Calculated properties

At the hybrid DFT (HSE06) level, Ge2As2Te5 (#164) (+1.5% uniaxial strain along [0001]) shows a calculated Eg (direct) of 0.657 eV.